Simulation summary

When Ba3CaRu2O9 in P-3m1 is calculated with r²SCAN, the average linear CTE at 100 K is 5.8 10⁻⁶/K, the average linear CTE at 200 K is 8.8 10⁻⁶/K, the average linear CTE at 300 K is 10.3 10⁻⁶/K, the average linear CTE at 400 K is 11.0 10⁻⁶/K, the average linear CTE at 500 K is 11.4 10⁻⁶/K and the average linear CTE at 700 K is 11.8 10⁻⁶/K.
When Ba3SrBiO6 in No. 148 (calculated at 300 K) is calculated with r²SCAN, the lattice thermal conductivity (k_L) is 1.3 W m-1 K-1, the isotopically pure lattice thermal conductivity is 1.3 W m-1 K-1, the κ_L at 100 nm grain size is 1.1 W m-1 K-1, the lattice contribution to the thermal diffusivity is 0.63 mm²/s, the constant-volume heat capacity is 2.01 MJ/(m³ K) and the heat-capacity-weighted phonon–phonon linewidth in per cent of frequency is 6.1.
We ran r2SCAN+rVV10 on AsO2 in No. 62 and found that its minimum As–O interatomic distance is 1.63 Å.
When p-type conduction in Al2Ge2O7 in No. 14 is calculated with HSE06 + spin-orbit coupling, the 300 K Seebeck coefficient when doped to 1e+18 carriers per cubic centimeter is 744 μV K⁻¹, the 300 K Seebeck coefficient when doped to 1e+19 carriers per cubic centimeter is 546 μV K⁻¹, the 300 K Seebeck coefficient when doped to 1e+20 carriers per cubic centimeter is 350 μV K⁻¹ and the 300 K Seebeck coefficient when doped to 1e+21 carriers per cubic centimeter is 169 μV K⁻¹.
We ran r²SCAN on Na4Al3Ge3O12Cl in P-43n (at 300 K) and found that its cubic anharmonicity of the forces at classical thermal amplitudes as a percentage of the harmonic term is 16, its four-phonon percentage of the total scattering rate of heat-carrying phonons is 11 and its percentage of lattice thermal conductivity from wave-like tunnelling is 9.
We ran r²SCAN on La3Ge6N11 in No. 100 and found that its root-mean-square displacement of lanthanum along the c axis at 298 K is 0.087 Å, its rms thermal displacement of La atoms normal to the c axis at 298 K is 0.069 Å, its root-mean-square displacement of germanium along the c axis at 298 K is 0.058 Å, its rms thermal displacement of Ge atoms normal to the c axis at 298 K is 0.060 Å, its root-mean-square displacement of nitrogen along the c axis at 298 K is 0.078 Å and its rms thermal displacement of N atoms normal to the c axis at 298 K is 0.089 Å.
When In2Te5(I) in No. 9 is calculated with r2SCAN + spin-orbit coupling (remark: The undoped crystal's own electrons and holes change the coefficient by 10 μV/K or more up to 10¹⁸ per cm³ at 900 K, and the second set's often at heavier doping and lower temperature too. Those values hang on the gap, and on giving electrons and holes the same relaxation time. r2SCAN usually makes a gap too narrow. HSE06 gives these bands a gap of 1.22 eV), the intrinsic conductivity per unit relaxation time (σ/τ) at T = 600 K is 0.00075 ×10¹⁸ per Ω m s and the intrinsic conductivity per unit relaxation time (σ/τ) at T = 900 K is 0.029 ×10¹⁸ per Ω m s.
We ran r²SCAN on Zr 3d core electrons in ZrP2S6 in No. 84 (reference: zirconium, in space group 194) and found that its binding energy E_B (E_VBM = 0) is 180.51 eV, its XPS chemical shift is 1.71 eV, its initial-state shift is 0.79 eV and its core-level shift due to final-state effects is 0.91 eV.
When KSbO3 in No. 227 (calculated at 600 K) is calculated with r²SCAN, the lattice thermal conductivity (k_L) is 2.0 W m-1 K-1, the isotopically pure lattice thermal conductivity is 2.0 W m-1 K-1, the κ_L at 100 nm grain size is 1.9 W m-1 K-1, the lattice contribution to the thermal diffusivity is 0.74 mm²/s, the constant-volume heat capacity is 2.67 MJ/(m³ K) and the heat-capacity-weighted phonon–phonon linewidth in per cent of frequency is 5.9.
We ran r2SCAN + spin-orbit coupling on holes in Ca3Ti2O7 in I4/mmm and found that its (S²σ/τ)_max at T = 300 K is 9.4 ×10¹⁰ W/(m K² s), its (S²σ/τ)_max at T = 600 K is 24 ×10¹⁰ W/(m K² s) and its (S²σ/τ)_max at T = 900 K is 38 ×10¹⁰ W/(m K² s).
We ran HSE06 + spin-orbit coupling on p-type conduction in HgCdTe2 in No. 31 and found that its (S²σ/τ)_max at T = 300 K is 4.3 ×10¹⁰ W/(m K² s), its (S²σ/τ)_max at T = 600 K is 13 ×10¹⁰ W/(m K² s) and its (S²σ/τ)_max at T = 900 K is 23 ×10¹⁰ W/(m K² s).
When BaVS3 in No. 9 is calculated with r²SCAN, the phonon free energy F_ph(50 K) is 37 meV/atom, the phonon free energy F_ph(100 K) is 32 meV/atom, the phonon free energy F_ph(200 K) is 14 meV/atom, the phonon free energy F_ph(298 K) is -15 meV/atom, the phonon free energy F_ph(600 K) is -146 meV/atom and the phonon free energy F_ph(1000 K) is -377 meV/atom.
We ran r²SCAN on inverse Heusler Fe2NiSi and found that its phonon free energy F_ph(50 K) is 45 meV/atom, its phonon free energy F_ph(100 K) is 43 meV/atom, its phonon free energy F_ph(200 K) is 33 meV/atom, its phonon free energy F_ph(298 K) is 12 meV/atom, its phonon free energy F_ph(600 K) is -91 meV/atom and its phonon free energy F_ph(1000 K) is -286 meV/atom.
When Sm2MnTiO6 in No. 14 is calculated with r2SCAN+U and HSE06, the high-frequency dielectric constant is 4.71, the phonon contribution to the static permittivity is 22.4, the optical refractive index is 2.17, the Δn is 0.051, the sub-bandgap reflectance is 0.136 and the α_e is 16.1 Å³ per formula unit.
When Ba3Mn2IrO9 in No. 166 is calculated with r2SCAN+U, the phonon free energy F_ph(50 K) is 57 meV/atom, the phonon free energy F_ph(100 K) is 55 meV/atom, the phonon free energy F_ph(200 K) is 44 meV/atom, the phonon free energy F_ph(298 K) is 24 meV/atom, the phonon free energy F_ph(600 K) is -74 meV/atom and the phonon free energy F_ph(1000 K) is -260 meV/atom.
When AlSiP3 in No. 62 is calculated with r²SCAN, the mean on-site force constant Φ_ii of Al is 120 N/m, the mean on-site force constant Φ_ii of Si is 245 N/m and the mean on-site force constant Φ_ii of P is 203 N/m.